First-principles data

crystal & symmetry & method & result \\
\hline
ZrGe2O6 & P-31m & MACE-MPA-0 (machine-learned potential) & shear modulus (Hill average) 101.6 GPa; Young's modulus (Hill average) 258.8 GPa; elastic constant C11 345.9 GPa; elastic constant C12 140.7 GPa; elastic constant C13 125.2 GPa; elastic constant C33 259.5 GPa \\
LiH$_{3}$N$_{3}$C$_{3}$O$_{3}$Cl & R3m & PBEsol0 & computed smallest direct gap 7.332 eV \\